DFT results

Boltzmann equation in PET-MAD, on a structure that the potential relaxed and DFT didn't, with Zr's mass set to 47.9 run on ordered LiZr₀.₂₅Ti₀.₇₅PdIn in P4̄3m, temperature: 300, mass of: Zr, mass: 47.9 finished: share of the heat-carrying phonons' scattering that is by four-phonon collisions at 300 K by the Boltzmann equation in a learned potential, with one element's mass changed = 6.5 %, free path beyond which half of the heat is carried at 300 K by the Boltzmann equation in a learned potential, with one element's mass changed = 30.6 nm, lattice thermal conductivity along a at 300 K by the Boltzmann equation in a learned potential, with one element's mass changed = 3.43 W/(m K), lattice thermal conductivity along b at 300 K by the Boltzmann equation in a learned potential, with one element's mass changed = 3.43 W/(m K), lattice thermal conductivity along c at 300 K by the Boltzmann equation in a learned potential, with one element's mass changed = 3.43 W/(m K)
Boltzmann equation in PET-MAD, on a structure that the potential relaxed and DFT didn't, with Cu's mass set to 149 run on Cu13Mg3Co7Pt3O26 in R3, temperature: 300, grain: 50, mass of: Cu, mass: 149.0 finished: share of the heat-carrying phonons' scattering that is by four-phonon collisions at 300 K by the Boltzmann equation in a learned potential, with one element's mass changed = 10.2 %, free path beyond which half of the heat is carried at 300 K by the Boltzmann equation in a learned potential, with one element's mass changed = 342.2 nm, lattice thermal conductivity along a at 300 K by the Boltzmann equation in a learned potential, with one element's mass changed = 16.56 W/(m K), lattice thermal conductivity along b at 300 K by the Boltzmann equation in a learned potential, with one element's mass changed = 16.56 W/(m K), lattice thermal conductivity along c at 300 K by the Boltzmann equation in a learned potential, with one element's mass changed = 33.65 W/(m K), mean lattice thermal conductivity in grains of 50 nm at 300 K by the Boltzmann equation in a learned potential, with one element's mass changed = 5.32 W/(m K)